DFT results

Task: estimate the optB88-vdW result for Sr4Ir2Cd3In (Cm) (remark: doubtful: it includes the strain energy of another functional's geometry).
Answer: excess enthalpy over a mechanical mixture of C2/m Sr2IrCd2 and C2/m Sr2IrIn2 -3.942 meV/atom